DFT results

At the r2SCAN meta-GGA level, a (110)-oriented surface of LaAg₈Al₄ in No. 139 (half a layer of Al termination above 2 Ag) shows an E_surf of 1.20 J m⁻².